First-principles data

Y4N2Te2S [C2/m, #12]; r²SCAN + SOC (remark: The undoped crystal's own electrons and holes change the coefficient by 10 μV/K or more up to 10¹⁸ per cm³ at 900 K, and the second set's often at heavier doping and lower temperature too. Those values hang on the gap, and on giving electrons and holes the same relaxation time. r2SCAN usually makes a gap too narrow. HSE06 gives these bands a gap of 1.51 eV); intrinsic conductivity normalised by the scattering time τ along the axis of highest σ at 600 K 0.00039 ×10¹⁸ per Ω m s; intrinsic conductivity normalised by the scattering time τ along the axis of highest σ at 900 K 0.024 ×10¹⁸ per Ω m s; σ2/τ (undoped, 600 K) 8.6e-05 ×10¹⁸ per Ω m s; σ2/τ (undoped, 900 K) 0.0046 ×10¹⁸ per Ω m s; undoped conductivity-to-relaxation-time ratio in the third most conductive principal direction at 600 K 2.4e-05 ×10¹⁸ per Ω m s; undoped conductivity-to-relaxation-time ratio in the third most conductive principal direction at 900 K 0.0022 ×10¹⁸ per Ω m s